ωB97M-V//ωB97X-D3(BJ) gives gaseous WH3 (name: tungsten trihydride) (remark: a ground state's spin is unsure) an energy change of the cation on relaxation from the neutral geometry (with rearrangement) of -0.22 eV. ωB97M-V/SMD//B3LYP-D4 gives the aqueous reaction [PH(O)2(OCH2CH3)]⁻ + H2O → CH3CH2OH + [PH(O)2(OH)]⁻ (un-ionized molecules at 1 M in pure water, without explicit solvation) (remark: checked against only a few measurements) a reaction free energy at 25 °C of -3.5 kJ/mol and an electronic reaction energy of 8.6 kJ/mol. DD-PBE0 on HSE06 geometries gives silicon-site nickel in 4H-silicon carbide (space group P63mc) (4H polytype, charge -1, spin 3/2, on the hexagonal site of Si, about C3v symmetry, nucleus: Si with 4 C at 1.85 to 1.90 Å, 3.08 Å from the atom with the most spin, mean of 3 alike) a site spin magnetisation (Voronoi-cell integration) of 0.016 electrons. ωB97X-D3(BJ) predicts that the gas-phase ligand exchange Ir(acac)(CO)2 + Al(CH3)2Cl → IrCl(CO)2 + Al(acac)(CH3)2 (acac: acetylacetonate) has an Ir-Cl distance (new bond, first product) of 2.23 Å, a Mayer bond index for the Ir-Cl bond formed in the first product of 0.98, a Hirshfeld charge of Ir in the first product of 0.11 e, a d(Al–O) of the new bond in the second product of 1.85 Å, a Mayer bond order of the new Al-O bond in the second product of 1.34 and a q(Al) (Hirshfeld, second product) of 0.50 e. r²SCAN + Landauer transport gives interstitial H at the Σ3 (111)[1-10] symmetric tilt grain boundary in CsCl-type NiAl (1.76 solute atoms per nm²) (remark: this method missed its lab check on pure metals' clean boundaries; may not be converged) an impurity-induced excess boundary resistance (resistance × area) of 0.006 fΩ m², a specific resistance of 0.705 fΩ m², an average probability of electron reflection of 43.2 % and a conductance per area from the Landauer formula of 0.6132 ×10¹⁵ S/m². r²SCAN-D4//ωB97X-D3(BJ) predicts that gas-phase Rh(CO)(NO)⁺ production via e⁻ + Rh(CO)2(NO) → Rh(CO)(NO)⁺ + CO + 2e⁻ (remark: not checked against measurements; the double hybrid and the other functionals disagree) has a minimum energy thermochemically required for the reaction at 0 K of 9.86 eV. r²SCAN with HSE06 band edges gives an interstitial platinum atom in t-zirconia (remark: a lower state may be missing; spin-orbit coupling matters here, and is left out; less sure for a partly filled d or f shell; the host's gap may be too narrow) a trap level Et − Ev (0/2+) of 3.40 eV and a trap depth Ec − Et (0/2+) of 2.31 eV. r²SCAN predicts that an O atom (bonded to 3 In and 1 Zn at 2.00 to 2.32 Å) in amorphous 4:2:3 indium-gallium-zinc oxide (pristine, quenched model 5) (remark: such values missed their lab check; a learned potential made the glass) has a C_Q (e²qQ/h) of ¹⁷O of 3.11 MHz and an electric field gradient asymmetry parameter of 0.25.